Computed values

Within GGA-PBEsol, SnPb₅SeTeS₄ in Pm is found to have a mixing enthalpy with respect to Pm SnPb$_5$SeTe$_5$ and Pm SnPb$_5$SeS$_5$ of 24.93 meV atom⁻¹.
a (001)-oriented orthorhombic Ru$_6$Ti$_5$Sb surface in #71 (6.5 Å film) was studied in GGA-PBEsol, where its N(E) within ~0.2 eV of E$_F$ equals 0.790 states/eV per atom.
a (11$\bar{2}$0)-oriented rhombohedral AgAsO$_3$ surface in #148 (9.8 Å film) was studied in GGA-PBEsol, where its electron affinity χ equals 5.36 eV.
Within HSE06 hybrid DFT, Cs2Li2CdHgSe4 in C222 is found to have a CBM effective mass of 0.21 m0.
Within LAK, a W-on-Hf substitution in hexagonal Ir$_3$HfCa$_2$ in #194 (25% W) is found to have a N(E) within ~0.4 eV of E$_F$ of 0.598 states/eV per atom.
trigonal HgCd$_2$SeTe$_2$ in #156 was studied in PET-OMat-S (machine-learned potential), where its K$_0$ equals 36 GPa.
orthorhombic AgCa$_2$N in #63 was studied in PET-OMAD-S (machine-learned potential), where its K$_0$ equals 51 GPa.
trigonal In$_2$AuNiPd in #156 was studied in r2SCAN meta-GGA, where its N(E) within ~0.2 eV of E$_F$ equals 0.465 states/eV per atom.
Within GFN1-xTB (tight binding), Si3GeC6 in Cm is found to have a CBM effective mass of 0.42 m0.
a (11$\bar{2}$0)-oriented rhombohedral ordered Cd$_{0.6}$Zn$_{0.4}$Se$_{0.4}$Te$_{0.6}$ surface in #160 (8.7 Å film) was studied in HISS, where its theoretical direct band gap equals 2.553 eV.
a (110)-oriented monoclinic In$_4$La$_3$Mg$_2$ surface in #12 (9.0 Å film) was studied in DFT-LDA, where its N(E) within ~0.2 eV of E$_F$ equals 0.751 states/eV per atom.
a (110)-oriented tetragonal Ru$_2$Ti$_3$ surface in #123 (4.3 Å film) was studied in HSE12, where its N(E) within ~0.2 eV of E$_F$ equals 0.469 states/eV per atom.